| crystal | case | theory | remark | result |
|---|---|---|---|---|
| gaseous GaMe(nBu) | name: butyl(methyl)gallium | ωB97X-D3(BJ) | - | smallest gallium–carbon internuclear separation (central atom to ligand) 1.996 Å; maximum centre-to-ligand Ga–C distance 2.002 Å; angle subtended at Ga by two C atoms 119 degrees |
| gaseous GaMe2(nPr) | - | PBE0-D3(BJ) | - | d_min(Ga-C), central atom to ligand 1.964 Å; longest Ga-C bond length, centre to ligand 1.973 Å; IAO atomic charge at the Ga center 0.92 e; Bader charge of the central Ga atom 1.31 e |
| gaseous Ga(allyl)Me2⁺ | doublet, cation of: (allyl)dimethylgallium | ωB97X-D3(BJ) | - | smallest gallium–carbon internuclear separation (central atom to ligand) 1.925 Å; maximum centre-to-ligand Ga–C distance 2.635 Å; angle subtended at Ga by two C atoms 151 degrees; smallest C-Ga-allyl angle 103 degrees; largest C-Ga-allyl angle 106 degrees |
| gaseous GaMe2Ph⁻ | doublet, anion of: dimethyl(phenyl)gallium | ωB97X-D3(BJ) | - | smallest gallium–carbon internuclear separation (central atom to ligand) 2.025 Å; maximum centre-to-ligand Ga–C distance 2.030 Å; smallest C–Ga–C bond angle 109 degrees; maximum C-Ga-C angle 112 degrees |
| gaseous GaMe2(dmp) | dmp: 3-dimethylaminopropyl | PBE0-D3(BJ) | - | d_min(Ga-C), central atom to ligand 1.983 Å; longest Ga-C bond length, centre to ligand 2.001 Å; d_Ga-N (central atom-ligand bond) 2.203 Å; IAO atomic charge at the Ga center 0.79 e; Bader charge of the central Ga atom 1.35 e |
| gaseous GaMe2(vinyl)⁺ | doublet, cation of: dimethyl(vinyl)gallium | ωB97X-D3(BJ) | - | smallest gallium–carbon internuclear separation (central atom to ligand) 1.902 Å; maximum centre-to-ligand Ga–C distance 2.336 Å; smallest C–Ga–C bond angle 102 degrees; maximum C-Ga-C angle 156 degrees |
| gaseous Ga(C5Me5)Me | name: methyl(pentamethylcyclopentadienyl)gallium | ωB97X-D3(BJ) | - | smallest gallium–carbon internuclear separation (central atom to ligand) 2.046 Å; maximum centre-to-ligand Ga–C distance 2.433 Å; C-Ga-C5Me5 angle 125 degrees |
| gaseous GaMe2(OH) | name: hydroxodimethylgallium | ωB97X-D3(BJ) | - | smallest gallium–carbon internuclear separation (central atom to ligand) 1.955 Å; maximum centre-to-ligand Ga–C distance 1.965 Å; gallium–oxygen distance 1.803 Å; angle subtended at Ga by two C atoms 130 degrees; smallest ∠(C–Ga–O) 113 degrees; largest angle subtended at Ga by C and O 117 degrees |
| gaseous GaMe2(PH3)⁻ | singlet, anion of: dimethyl(phosphine)gallium | ωB97X-D3(BJ) | - | smallest gallium–carbon internuclear separation (central atom to ligand) 2.089 Å; maximum centre-to-ligand Ga–C distance 2.099 Å; gallium–phosphorus distance 3.074 Å; angle subtended at Ga by two C atoms 96 degrees; smallest ∠(C–Ga–P) 89 degrees; largest angle subtended at Ga by C and P 112 degrees |
| gaseous GaMe3(OH2)⁺ | doublet, cation of: aquatrimethylgallium | ωB97X-D3(BJ) | - | smallest gallium–carbon internuclear separation (central atom to ligand) 1.936 Å; maximum centre-to-ligand Ga–C distance 2.382 Å; gallium–oxygen distance 2.086 Å; smallest C–Ga–C bond angle 99 degrees; maximum C-Ga-C angle 150 degrees; smallest ∠(C–Ga–O) 95 degrees |
| gaseous Ga(MeCp)Me2⁻ | doublet, anion of: dimethyl(methylcyclopentadienyl)gallium | ωB97X-D3(BJ) | - | smallest gallium–carbon internuclear separation (central atom to ligand) 2.012 Å; maximum centre-to-ligand Ga–C distance 3.565 Å; angle subtended at Ga by two C atoms 114 degrees; smallest C-Ga-MeCp angle 86 degrees; largest C-Ga-MeCp angle 116 degrees |
| gaseous GaMe2(OEt)⁻ | doublet, anion of: ethoxodimethylgallium | ωB97X-D3(BJ) | the ion is at best metastable | smallest gallium–carbon internuclear separation (central atom to ligand) 2.022 Å; maximum centre-to-ligand Ga–C distance 2.034 Å; gallium–oxygen distance 1.897 Å; angle subtended at Ga by two C atoms 114 degrees; smallest ∠(C–Ga–O) 104 degrees; largest angle subtended at Ga by C and O 107 degrees |